Within PET-OMat-S (machine-learned potential), orthorhombic intermetallic NiSn$_3$Pb (C222$_1$, no. 20) (remark: doubtful: the cell and its end members may not have kept one structure) is found to have a NiSn$_4$–NiPb$_4$ mixing energy (I4/mmm endmembers as reference) of 4.771 meV atom⁻¹.